| formula | functional | work of separation [J/m²] | work of adhesion (at most twice the metal's surface energy) [J/m²] | contact angle [degrees] | spacing [Å] |
|---|---|---|---|---|---|
| Cu(111) on HfN(001) | r2SCAN+rVV10 | 2.86 | 2.86 | 57 | 2.36 |